- W at the Σ11 (332)[1-10] symmetric tilt grain boundary in bcc Mo, one solute atom per 0.93 nm²: RPBE (remark: only its sign in r2SCAN was checked against measurements) Rice-Wang change in the work of separation per solute atom (negative if embrittling) (solute at its most stable site on either fracture surface) 0.00 eV